2-atom Co cluster on H-passivated Si(111) with one H per surface Si atom, energetically lowest form found, including reactive binding to the surface
functional: r2SCAN+rVV10
remark: this method missed its lab check; an atom lies within the surface; the lowest form lies wholly beneath the top layer; it reacts with the surface, and a lower structure may well be missing; the reference is hcp Co, though this method puts fcc lower
energy per atom relative to the bulk metal: 1.46 eV

Fe3 on S-deficient monolayer MoS<sub>2</sub> (freestanding, one S vacancy per 16 top S sites), most stable configuration found, no reaction with the surface
functional: rev-vdW-DF2
remark: the same calculation in r2SCAN+rVV10 missed its lab check; rests on an intact structure that is metastable against reacting with the surface
energy per atom relative to the bulk metal: 1.50 eV
binding energy per atom against free atoms (positive if bound): 3.54 eV